r2SCAN+rVV10 with HSE06 band edges gives a rubidium-site vacancy (VRb) in P6Rb4Se18Th2 (P-1) (site 2i at 0.3 0.83 0.65) (remark: further charges may be stable) a (1-/0) acceptor level above the valence band of 0.61 eV and a (1-/0) acceptor level below the conduction band of 1.73 eV.